According to r2SCAN meta-GGA, Ca4Sc7ZrO16 (space group Pmc21) has a net magnetic moment μ of 0.00 μ_B/atom.
According to r2SCAN meta-GGA, RbKMgSnS$_4$ (space group I222, no. 23) has a net magnetic moment μ of 0.00 μ_B/atom.
According to r2SCAN meta-GGA, Ti$_7$Ir$_2$C$_6$ (space group R-3m, no. 166) has a net magnetic moment μ of 0.00 μ_B/atom.
At the r2SCAN meta-GGA level, Na2Pt3P (space group R-3m) shows a net magnetic moment μ of 0.00 μ_B/atom.
According to r2SCAN meta-GGA, ReSbO$_5$ (space group P2$_1$2$_1$2$_1$, no. 19) has a net magnetic moment μ of 0.00 μ_B/atom.
According to r2SCAN meta-GGA, NbSb$_2$ (space group C2/m, no. 12) has a net magnetic moment μ of 0.00 μ_B/atom.
According to r2SCAN meta-GGA, KGd$_2$H$_2$S$_2$ (space group I4/mmm, no. 139) (remark: the magnetic order is undecided) has a net magnetic moment μ of 0.00 μ_B/atom.
At the r2SCAN meta-GGA level, Sc$_3$Mg$_2$Pt$_3$ (space group P6$_3$/mcm, no. 193) shows a net magnetic moment μ of 0.00 μ_B/atom.
At the DFT (PBEsol) level, NaCaLa4Pt6As6 (space group R-3) shows a net magnetic moment μ of 0.00 μ_B/atom.
According to r²SCAN+rVV10, ZnSeCl (space group P-1) has a net magnetic moment μ of 0.00 μ_B/atom.
According to r2SCAN meta-GGA, Fe$_2$Ni$_3$Al (space group C2/m, no. 12) has a net magnetic moment μ of 1.17 μ_B/atom.
At the r2SCAN meta-GGA level, Cs2Ba3Mo3Re2O20 (space group I-42d) shows a net magnetic moment μ of 0.00 μ_B/atom.
At the r²SCAN+rVV10 level, Rb$_2$TeS (space group R3m, no. 160) shows a net magnetic moment μ of 0.00 μ_B/atom.
At the r2SCAN meta-GGA level, LuNiGe (space group Pnma, no. 62) shows a net magnetic moment μ of 0.00 μ_B/atom.
At the r²SCAN+U level, CuFeO$_3$ (space group Pnma, no. 62) shows a net magnetic moment μ of 0.00 μ_B/atom.
At the HSE06 hybrid DFT level, Sr$_2$Al$_2$S$_5$ (space group P4$_1$2$_1$2, no. 92) shows a net magnetic moment μ of 0.00 μ_B/atom.